Computed values

Task: estimate the LDA result for polar orthorhombic (Pca21) HfO2 with Ca on 6.25% of the cation sites and Ta on 12.5% of the cation sites (stress-free, one quasi-random Hf26Ta4Ca2O64 cell) (remark: not checked against measurements).
Answer: Hill bulk modulus 229 GPa and Hill shear modulus 111 GPa

Task: estimate the LDA result for polar o-HfO2 co-doped on the cation sublattice with Y (3.12%) and P (3.12%) (unstressed, disorder represented by a single Hf30YPO64 quasirandom cell) (remark: not checked against measurements).
Answer: Hill bulk modulus 220 GPa and Hill shear modulus 107 GPa